MACE-MPA-0 (machine-learned potential) gives Ti2N2O in P-3m1, trigonal (remark: doubtful: the cell is unstable against strain in DFT) a C11 of 331.1 GPa, a C12 of 197.0 GPa, a C13 of 150.6 GPa, a C33 of 278.4 GPa and a C44 of 57.08 GPa.
PET-OMAD-S (machine-learned potential) predicts that intermetallic AgIn8 in I4/mmm, tetragonal has a C11 of 56.07 GPa, a C12 of 37.27 GPa, a C13 of 43.43 GPa, a C33 of 49.81 GPa and a C44 of 10.18 GPa.
r²SCAN predicts that K3TaSe4 (potassium tantalum selenide) in I-42m, tetragonal has a C11 of 21.01 GPa, a C12 of 13.15 GPa, a C13 of 13.88 GPa, a C33 of 18.34 GPa and a C44 of 0.09 GPa.
r²SCAN predicts that Zr2MoGe2 in P4/mbm (remark: doubtful) has a C11 of 203.7 GPa and a C12 of 205.1 GPa.